PtTe2 (P63mc, #186) by LDA (remark: doubtful: it includes the strain energy of another functional's geometry) -> total energy relative to the octahedrally coordinated 1T polytype 35.27 meV/atom